Computed values

When O-deficient site (V_O) with added H close to the a-Al2O3/a-InGaZnO4 interface (z = 0.2 Å into amorphous InGaZnO4, with z = 0 at interface 1) is calculated with r2SCAN (remark: one site in one model; a lower structure may be missing; the passivant doesn't stay bonded at the defect; its depth differs with its charge; includes a wider rearrangement of the stack; not checked against measurements), the binding energy (positive if bound) relative to interstitial H 4.7 Å into the amorphous InGaZnO4 (Fermi level at the VBM of amorphous InGaZnO4) is -0.40 eV, the binding energy (positive if bound) relative to interstitial H 4.7 Å into the amorphous InGaZnO4 (Fermi level at mid-gap of amorphous InGaZnO4) is -0.40 eV and the binding energy (positive if bound) relative to interstitial H 4.7 Å into the amorphous InGaZnO4 (Fermi level at the CBM of amorphous InGaZnO4) is -0.40 eV.